Simulation summary

The reaction [O]* + Mo(cht)(CO)3 → [O]Mo(cht)(CO)2* + CO (Mo(cht)(CO)3 = tricarbonyl(cycloheptatriene)molybdenum) at a full inhibitor layer of acetic acid (bound by AcOH → C2H3O* + O* + ½ H2; 3.9 per nm²) on clean Mo(110) (1.54 nm² cell) was studied in r²SCAN+rVV10 (remark: not checked against measurements; from a constrained structure, not a true saddle), where its E_TS relative to the separated reactants equals 0.40 eV and its activation barrier from the adsorbed state equals 1.23 eV.
Within transition-state theory on optB88-vdW//r²SCAN+rVV10, the reaction Ru(tmm)(CO)3 → Ru(tmm)(CO)2* + CO* (Ru(tmm)(CO)3 = tricarbonyl(trimethylenemethane)ruthenium) at a full inhibitor layer of octylphosphonic acid (bound by OctPO3H2 → PC8H18O3* + ½ H2; 5.7 per nm²) on clean Ru(0001) (1.57 nm² cell, gas at 10 Pa) (remark: not checked against measurements; a surface atom is drawn up, over an unknown barrier; an inhibitor lifts off the surface, over an unknown barrier; from a constrained structure, not a true saddle; includes a rearrangement of the surface; other bonds change too; the final products' energy is unknown; the top may be a constrained point on the way into the layer; with estimated vibrations) is found to have a log10 of net reaction events per site per second at 150 °C, disregarding competing reactions of -83.6, a log10 of net reaction events per site per second at 250 °C, disregarding competing reactions of -67.9 and a log10 of net reaction events per site per second at 350 °C, disregarding competing reactions of -57.2.
The reaction O-H* + HfCl4 → O-HfCl3* + HCl at a full inhibitor layer of pyridine (bound by pyridine → C5H4N* + H*; 2.0 per nm²), less one molecule per cell, on a-MoO3 with 4.1 OH/nm² (Mo native oxide model) (1.46 nm² cell) was studied in optB88-vdW//r²SCAN+rVV10 (remark: not checked against measurements; a structure isn't fully relaxed; one patch of a glass that a learned potential made), where its E(adsorbed products) − E(separated reactants) equals -1.57 eV.
Within transition-state theory on r²SCAN+rVV10, tetrakis(tert-butoxo)hafnium adsorbed on TiN(111) covered by a complete O layer continuing the N sublattice, with H on one third of the O atoms (1.62 nm² cell) (remark: not checked against measurements; a lower, reacted state exists) is found to have an Arrhenius activation energy of molecular desorption at 250 °C of 1.68 eV, a log10(A_des / s⁻¹) for molecular desorption at 250 °C of 26.2, a log10 k_des (k_des in s⁻¹) for desorption of the intact molecule at 150 °C of 6.3, a log10 k_des (k_des in s⁻¹) for desorption of the intact molecule at 250 °C of 10.1 and a log10 k_des (k_des in s⁻¹) for desorption of the intact molecule at 350 °C of 12.7.
The reaction RuCp2 → C10H9Ru* + H* (by C-H scission; RuCp2 = bis(cyclopentadienyl)ruthenium) on pristine NiSi(010) in the Pnma setting, where b is the smallest lattice parameter (1.13 nm² cell, gas at 10 Pa) was studied in transition-state theory on r²SCAN+rVV10 (remark: this method missed its lab check on sticking probabilities; a higher saddle may lie on the way; crowded by its periodic images; the slab has a lower form; with estimated vibrations), where its log10 of the reverse rate constant in s⁻¹ at 250 °C equals 3.9 and its lg of the reactive collision probability at the surface at 250 °C equals 0.0.
The reaction Si-H* + Hf(MeCp)2Me(OMe) → Si-OMe* + HfH(MeCp)2Me (Hf(MeCp)2Me(OMe) = methoxo(methyl)bis(methylcyclopentadienyl)hafnium) on H-passivated 4H-SiC(0001) with one H atom per top-layer Si (0.98 nm² cell) was studied in r²SCAN+rVV10 (remark: this method missed its lab check on barriers; a lower path may exist; on the hexagonally stacked one of this polytype's two terraces), where its activation barrier from the adsorbed state equals 2.58 eV and its E_TS relative to the separated reactants equals 1.98 eV.
The reaction MoO2Cl2 → MoO2Cl* + Cl* at a full inhibitor layer of aniline (bound by aniline → C6H6N* + ½ H2; 3.0 per nm²) on clean Rh(111) (0.99 nm² cell, gas at 10 Pa) was studied in transition-state theory on optB88-vdW//r²SCAN+rVV10 (remark: not checked against measurements; its electronic state is in doubt; r2SCAN+rVV10's magnetism here may be an artefact; the product can fall back, so it assumes a further step that takes 1 s; with estimated vibrations), where its log10 of net reaction events per site per second at 250 °C, disregarding competing reactions equals -4.5, its log10 of net reaction events per site per second at 400 °C, disregarding competing reactions equals -6.4 and its log10 of net reaction events per site per second at 550 °C, disregarding competing reactions equals -7.6.
The reaction [C4H9S]* + Mo(cht)(CO)3 → [C4H9S]Mo(cht)(CO)2* + CO (Mo(cht)(CO)3 = tricarbonyl(cycloheptatriene)molybdenum) at a full inhibitor layer of butanethiol (bound by BuSH → C4H9S* + ½ H2; 6.1 per nm²) on clean W(110) (1.48 nm² cell, gas at 10 Pa) was studied in transition-state theory on optB88-vdW//r²SCAN+rVV10 (remark: not checked against measurements; from a constrained structure, not a true saddle; its electronic state is in doubt; with estimated vibrations), where its log10 of the first-order rate constant for reaction of the adsorbed species, in s⁻¹, at 250 °C equals -66.8.
Within transition-state theory on r²SCAN+rVV10, the reaction Cl* + Hf(OtBu)4 → OtBu* + HfCl(OtBu)3 (Hf(OtBu)4 = tetrakis(tert-butoxo)hafnium) on chlorinated m-HfO2(-111) (2.3 terminal Cl/nm², 6.9 bridging Cl/nm²) (1.31 nm² cell, gas at 10 Pa) (remark: this method missed its lab check on sticking probabilities; a higher saddle may lie on the way; crowded by its periodic images; includes the strain of a crowded layer) is found to have a log10 of net reaction events per site per second at 150 °C, disregarding competing reactions of -23.5, a log10 of net reaction events per site per second at 250 °C, disregarding competing reactions of -20.3, a log10 of net reaction events per site per second at 350 °C, disregarding competing reactions of -18.1 and a log10 of net reaction events per site per second at 450 °C, disregarding competing reactions of -16.5.
The reaction O-[C4H12NSi]* + Mo(NMe2)4 → O-Mo(NMe2)3* + [C4H12NSi]NMe2 (Mo(NMe2)4 = tetrakis(dimethylamido)molybdenum) at a full inhibitor layer of bis(dimethylamino)dimethylsilane (bound by SiMe2(NMe2)2 + H* → SiC4H12N* + C2H7N; 2.1 per nm²) on amorphous SiO2 with 4.1 OH per nm² (1.45 nm² cell) was studied in HSE06-D3(BJ)//r²SCAN+rVV10 (remark: not checked against measurements; one patch of a glass that a learned potential made; the slab has a lower form), where its reaction energy from the separated reactants to the separated products equals 0.40 eV.
The reaction [C2H3O2]* + MoCl5 → Cl* + [C2H3O2]MoCl4 at a full inhibitor layer of acetic acid (bound by AcOH + OH* → C2H3O2* + H2O; 3.4 per nm²), less one molecule per cell, on amorphous WO3 with 4.1 × 10¹⁴ OH/cm² (model of W native oxide) (1.46 nm² cell) was studied in rev-vdW-DF2//r²SCAN+rVV10 (remark: not checked against measurements; from a constrained structure, not a true saddle; one patch of a glass that a learned potential made), where its E_TS relative to the separated reactants equals 0.32 eV and its activation barrier from the adsorbed state equals 1.26 eV.
Within optB88-vdW//r²SCAN+rVV10, the reaction C7H18NO3Si* + H* → C7H19NO3Si at a full inhibitor layer of (3-aminopropyl)triethoxysilane (bound by APTES + H* → SiC7H18NO2* + C2H6O; 0.9 per nm²) on amorphous Al2O3 surface with an OH density of 7.2 nm⁻² (1.11 nm² cell) (remark: r2SCAN+rVV10 missed its lab check on layers' densities and losses; one patch of a glass that a learned potential made; the slab has a lower form) is found to have a reaction barrier of 0.76 eV, a largest step barrier relative to a minimum on the path of 0.86 eV, a ΔE_rxn to the adsorbed products of 0.58 eV, a reaction energy with products at infinite separation of 2.73 eV and a byproduct desorption energy, E_des of 2.15 eV.
Within rev-vdW-DF2//r²SCAN+rVV10, (cyclopentadienyl)tris(dimethylamido)hafnium adsorbed on Cl- and NH-capped β-Si3N4(0001) (6.0 and 6.0 sites/nm², respectively) (1.50 nm² cell) (remark: not checked against measurements) is found to have an adsorption energy for molecular (undissociated) adsorption, negative if favorable of -0.54 eV.
H2O adsorbed on a full inhibitor layer of butanal (bound by butanal → C4H7O* + ½ H2; 5.4 per nm²) on clean Pt(111) (1.67 nm² cell) was studied in r²SCAN+rVV10, where its change in the surface-normal dipole moment per cell on adsorption, positive if its positive end is on the vacuum side equals -0.09 e Å, its Φ(with adsorbate) − Φ(without adsorbate) equals 0.11 eV, its ZPE correction to the adsorption energy equals 0.10 eV and its harmonic-limit adsorption entropy at 250 °C, 1 bar equals -143 J/(mol K).
Within RPBE//r²SCAN+rVV10, the reaction C5H7O2* + H2 → Hacac + H* at a full inhibitor layer of acetylacetone (enol) (bound by Hacac → C5H7O2* + H*; 2.6 per nm²) on bare C54-TiSi2(001) (1.57 nm² cell) (remark: r2SCAN+rVV10 missed its lab check on layers' densities and losses; from a constrained structure, not a true saddle; the slab has a lower form) is found to have an activation barrier from the adsorbed state of 1.13 eV and an E_TS relative to the separated reactants of 1.16 eV.
Mo(CO)6 adsorbed on H-terminated Ge(100)-(2×1), one H per surface dimer atom (1.28 nm² cell) was studied in ωB97M-V//r²SCAN+rVV10 (remark: not checked against measurements), where its adsorption energy for molecular (undissociated) adsorption, negative if favorable equals -0.53 eV.
H2 adsorbed on Cu2O(100) with 5.6 bridging OH per nm² (a model of copper's native oxide), carrying the product of CoCp(CO)2 → C7H4CoO2* + H* (by C-H scission) (1.43 nm² cell) was studied in r²SCAN+rVV10 (remark: the precursor's own reaction is doubtful), where its change in the surface-normal dipole moment per cell on adsorption, positive if its positive end is on the vacuum side equals 0.00 e Å, its ZPE correction to the adsorption energy equals 0.07 eV and its harmonic-limit adsorption entropy at 250 °C, 1 bar equals -80 J/(mol K).
Within transition-state theory on r²SCAN+rVV10, the reaction Ru(chd)(CO)3 → Ru(chd)(CO)2* + CO* (Ru(chd)(CO)3 = tricarbonyl(1,3-cyclohexadiene)ruthenium) at a full inhibitor layer of butanethiol (bound by BuSH → C4H9S* + ½ H2; 6.1 per nm²) on clean Cu(111) (1.48 nm² cell, gas at 10 Pa) (remark: not checked against measurements; a surface atom is drawn up, over an unknown barrier; from a constrained structure, not a true saddle; the final products' energy is unknown; with estimated vibrations) is found to have a log10 of net reaction events per site per second at 150 °C, disregarding competing reactions of -52.8, a log10 of net reaction events per site per second at 250 °C, disregarding competing reactions of -43.0 and a log10 of net reaction events per site per second at 350 °C, disregarding competing reactions of -36.4.
The initial uptake of bis(cyclopentadienyl)ruthenium with no inhibitor on bare Ru(0001) versus 4H-SiC(0001), with one OH on each top Si atom (precursor at 10 Pa) was studied in transition-state theory on rev-vdW-DF2//r²SCAN+rVV10 (no better than guessing on published processes) (remark: this method missed its lab check on sticking probabilities; first steps on ideal surfaces, not a film's selectivity; this approach missed its lab check on selectivity; uptake on Ru(0001) may be too high; uptake on hydroxylated SiC may be too low), where its log₁₀ of the uptake-rate ratio of Ru(0001) to hydroxylated SiC at 150 °C equals 34.2, its log₁₀ of the uptake-rate ratio of Ru(0001) to hydroxylated SiC at 250 °C equals 28.4 and its log₁₀ of the uptake-rate ratio of Ru(0001) to hydroxylated SiC at 350 °C equals 24.4.
The reaction RuCp2 → C10H9Ru* + H* (by C-H scission; RuCp2 = bis(cyclopentadienyl)ruthenium) on bare Ir(111) (1.02 nm² cell, gas at 10 Pa) was studied in transition-state theory on rev-vdW-DF2//r²SCAN+rVV10 (remark: this method missed its lab check on sticking probabilities; a higher saddle may lie on the way; assumes that the H is carried off; crowded by its periodic images; the adsorbed molecule has a nearly broken bond), where its log10 of net reaction events per site per second at 150 °C, disregarding competing reactions equals -1.0, its log10 of net reaction events per site per second at 250 °C, disregarding competing reactions equals 1.7, its log10 of net reaction events per site per second at 350 °C, disregarding competing reactions equals 3.5 and its log10 of net reaction events per site per second at 450 °C, disregarding competing reactions equals 4.0.
Within transition-state theory on optB88-vdW//r²SCAN+rVV10, the reaction O-H* + Ru(EtCp)2 → O-Ru(EtCp)* + EtCpH (Ru(EtCp)2 = bis(ethylcyclopentadienyl)ruthenium) at a full inhibitor layer of (dimethylamino)trimethylsilane (bound by SiMe3(NMe2) + H* → SiC3H9* + C2H7N; 2.8 per nm²) on hydroxylated wurtzite ZnO(0001), with 5.6 bridging OH per nm² (1.44 nm² cell, gas at 10 Pa) (remark: not checked against measurements; from a constrained structure, not a true saddle; the final products' energy is unknown; the polar slab has an unscreened field; with estimated vibrations) is found to have a log10 of net reaction events per site per second at 150 °C, disregarding competing reactions of -50.4, a log10 of net reaction events per site per second at 250 °C, disregarding competing reactions of -41.1 and a log10 of net reaction events per site per second at 350 °C, disregarding competing reactions of -34.7.
Within r²SCAN+rVV10, (1,3-cyclohexadiene)(p-cymene)ruthenium adsorbed on hydroxylated monoclinic ZrO2(-111), with 4.5 bridging OH per nm² (1.33 nm² cell) (remark: not checked against measurements) is found to have an adsorption energy for molecular (undissociated) adsorption, negative if favorable of -1.20 eV.
The reaction CoCp2 → C10H9Co* + H* (by C-H scission; CoCp2 = bis(cyclopentadienyl)cobalt) at a full inhibitor layer of acetic acid (bound by AcOH → C2H3O2* + ½ H2; 6.8 per nm²) on clean Co(0001) (1.47 nm² cell) was studied in r²SCAN+rVV10 (remark: an unconfirmed saddle; the inhibitors move aside, over an unknown barrier), where its Bader charge on the reacting Co atom in the transition state equals 0.05 e, its Bader charge on the reacting C atom in the transition state equals -0.35 e and its Bader charge on the reacting H atom in the transition state equals -0.03 e.
Within transition-state theory on rev-vdW-DF2//r²SCAN+rVV10, the reaction HfCp(NMe2)3 → Hf(C5H5)(NMe2)2* + NMe2* (HfCp(NMe2)3 = (cyclopentadienyl)tris(dimethylamido)hafnium) on bare cubic TaN(100), distorted (1.54 nm² cell, gas at 10 Pa) (remark: this method missed its lab check on sticking probabilities; a structure isn't fully relaxed; includes a rearrangement of the surface; its electronic state is in doubt; the ideal slab's distortion is peculiar to this cell) is found to have an E_a(from adsorbed state, 250 °C) in the Arrhenius rate law of 0.54 eV and a log10 of the first-order rate constant for reaction of the adsorbed species, in s⁻¹, at 250 °C of 8.1.
Tetrakis(ethylmethylamido)hafnium adsorbed on (NH2 + H)/Si(100)-(2×1) (1 NH2 and 1 H per dimer, all NH2 on the same side of the row) (1.18 nm² cell) was studied in transition-state theory on rev-vdW-DF2//r²SCAN+rVV10 (remark: not checked against measurements; crowded by its periodic images), where its log10 k_des (k_des in s⁻¹) for desorption of the intact molecule at 150 °C equals 12.2.
Within r²SCAN+rVV10, the reaction O-H* + Mo(MeCp)(CO)2(NO) → O-Mo(CO)2(NO)* + MeCpH (Mo(MeCp)(CO)2(NO) = dicarbonyl(methylcyclopentadienyl)(nitrosyl)molybdenum) on amorphous Ta2O5 with 4.7 OH per nm² (1.27 nm² cell) (remark: this method missed its lab check on barriers; one patch of a glass that a learned potential made; the slab has a lower form) is found to have an activation barrier from the adsorbed state of 1.28 eV and an E_TS relative to the separated reactants of -0.02 eV.
The reaction [C5H5N]* + Ru(tmm)(CO)3 → [C5H5N]Ru(tmm)(CO)2* + CO (Ru(tmm)(CO)3 = tricarbonyl(trimethylenemethane)ruthenium) at a full inhibitor layer of pyridine (bound by pyridine → pyridine*; 1.9 per nm²) on disordered RuO2 layer on Ru(0001), with 3.8 OH per nm² (a model of ruthenium's native oxide) (1.57 nm² cell) was studied in optB88-vdW//r²SCAN+rVV10 (remark: not checked against measurements; from a constrained structure, not a true saddle; its electronic state is in doubt; one patch of a glass that a learned potential made; other bonds change too; the reference layer relaxed to a lower form; the true top may be higher), where its E_TS relative to the separated reactants equals 1.61 eV and its activation barrier from the adsorbed state equals 2.81 eV.